| Crystal | Space group | Functional | Average volume of iron atoms by Bader partitioning [Å³] | Average volume of silver atoms by Bader partitioning [Å³] | Average volume of zinc atoms by Bader partitioning [Å³] |
|---|---|---|---|---|---|
| FeAgZn4 | P4/mmm | DFT (r2SCAN) | 12.8 | 16.8 | 13.7 |